Computed values

Within r2SCAN, W2Sn3O9 (P6_3/m) is found to have a bulk modulus K of 21 GPa.

IrRhB2 (P-6m2) was studied in r2SCAN, where its bulk modulus K equals 310 GPa.

Within r²SCAN+rVV10, Mg2GeS4 (Imma) is found to have a bulk modulus K of 73 GPa.

SnGaCo4MnCr (P4/mmm) was studied in r2SCAN, where its bulk modulus K equals 188 GPa.

NiNbSrLi2Na3As4 (P1) was studied in r2SCAN, where its bulk modulus K equals 44 GPa.

Within r²SCAN+U+rVV10, CoSr2O2I2 (I4/mmm) is found to have a bulk modulus K of 37 GPa.

In the lab, BeSe (F-43m) shows a bulk modulus of 92.2 GPa. wurtzite beryllium selenide (P6_3mc) was studied in r2SCAN, where its bulk modulus K equals 79 GPa.

Within r2SCAN, LiAl5S8 (P4332) is found to have a bulk modulus K of 91 GPa.

PbLi3Sb3Te7 (R3) was studied in r2SCAN, where its bulk modulus K equals 25 GPa.

FeMn8Ge7N16 (P2) was studied in r2SCAN, where its bulk modulus K equals 167 GPa.

In the lab, TaC (Fm-3m) shows a bulk modulus of 330 GPa. Within r²SCAN+rVV10, TaC (tantalum carbide) (P6_3/mmc) is found to have a bulk modulus K of 340 GPa.

In2AgLiSe4 (I-4) was studied in r2SCAN, where its bulk modulus K equals 41 GPa.

Within r2SCAN, TiNiPd2 (Cmcm) is found to have a bulk modulus K of 201 GPa.

LiLaMg2 (P42/mmc) was studied in r2SCAN, where its bulk modulus K equals 33 GPa.

Lu4N3 (I-43m) was studied in PBEsol, where its bulk modulus K equals 139 GPa.

Within PBEsol, Mg2La8P3S6 (R-3m) is found to have a bulk modulus K of 84 GPa.

In the lab, TiO2 (rutile, P42/mnm) shows a bulk modulus of 224 GPa. orthorhombic I titanium dioxide was studied in r2SCAN, where its bulk modulus K equals 234 GPa.

AlZn2AsSe2 (Cmc2_1) was studied in r²SCAN+rVV10, where its bulk modulus K equals 69 GPa.

Mg6LiB2 (P-6m2) was studied in PBEsol, where its bulk modulus K equals 48 GPa.

Within r2SCAN, Mg2AlNbO6 (R3) is found to have a bulk modulus K of 175 GPa.

Within r2SCAN, V3Hf4C3Cl7F (P3m1) is found to have a bulk modulus K of 35 GPa.

BaY2Be2As4 (R-3m) was studied in r²SCAN+rVV10, where its bulk modulus K equals 68 GPa.

ordered Sn0.75Ge0.25Se2 (P-3m1) was studied in r²SCAN+rVV10, where its bulk modulus K equals 34 GPa.

Within r²SCAN+U, YCuO2 (P2/c) is found to have a bulk modulus K of 128 GPa.

Within r2SCAN, SrGa2 (P6/mmm) is found to have a bulk modulus K of 48 GPa.

Cs9ScB4O12 (C2) was studied in r2SCAN, where its bulk modulus K equals 22 GPa.

Within r2SCAN, MgCd2Sb2 (P42/nmc) is found to have a bulk modulus K of 41 GPa.

BiAu3Y3Sb3 (R3c) was studied in r²SCAN+rVV10, where its bulk modulus K equals 88 GPa.

Within r2SCAN, ordered Hf0.25Zr0.75N (Pm-3m) is found to have a bulk modulus K of 269 GPa.

Ga4Ru4Sc (I4/mmm) was studied in r2SCAN, where its bulk modulus K equals 160 GPa.

Ag3NOF10 (P1) was studied in r²SCAN+rVV10, where its bulk modulus K equals 30 GPa.

Within r2SCAN, MgK2Sb (P4/nmm) is found to have a bulk modulus K of 10 GPa.